Simulation summary

r²SCAN predicts that In5 Sc1 Y6 (Immm) has a volume of 26.9 Å³/atom.
r²SCAN gives As3 P2 Sb1 Sc6 (C2/m) a volume of 20.7 Å³/atom.